Calculated properties

Compound, Space group, Functional, Mean atomic volume [Å3/atom]
CuTe₄V₂, "Pm, #6", r2SCAN, 25.1
Cu₃O₅Sr₂, "Immm, #71", r2SCAN+U, 12.4